Simulation summary

r²SCAN gives TaS (P-6m2) (remark: with most of the surface rearranged) a share of the equilibrium shape on {0001} of 28.1 %.
r²SCAN gives TiNi7 (P-6m2) a share of the equilibrium shape on {0001} of 13.3 %.
r2SCAN+rVV10 gives YTe (No. 194) a share of the equilibrium shape on {0001} of 4.1 %.
r2SCAN+rVV10 gives CsCu₂In₉ (No. 191) a share of the equilibrium shape on {0001} of 11.2 %.